GGA-PBEsol run on Na3AgO [Pm-3m], -0.8% biaxial strain in the (001) plane finished: lowest optical-branch frequency at the BZ center (negative for an imaginary mode) = 87.48 cm-1
GGA-PBEsol run on 3C-carborundum, +3% biaxial strain parallel to (111), zero out-of-plane strain finished: lowest optical-branch frequency at the BZ center (negative for an imaginary mode) = 724.3 cm-1, ⟨ε_∞⟩ = 7.236, orientationally averaged refractive index in the long-wavelength limit = 2.690, optical birefringence (extraordinary minus ordinary) = -0.047; vs experimental value: unstrained SiC (3C, F-43m): electronic permittivity = 6.52 (index squared extrapolated to zero photon energy, refractive index extrapolation); unstrained SiC (cubic, F-43m): refractive index = 2.65 (at 589 nm); unstrained SiC (phase not stated): size of the birefringence = 0.043 (single crystal, at 589 nm)
PBE+D3 run on trigonal lutetium(III) fluoride [P3̄m1], uniaxially strained by -1.2% along [0001] (remark: doubtful) finished: lowest optical-branch frequency at the BZ center (negative for an imaginary mode) = 113.9 cm-1
GGA-PBE run on HfSeTe, sheet finished: lowest optical-branch frequency at the BZ center (negative for an imaginary mode) = 82.06 cm-1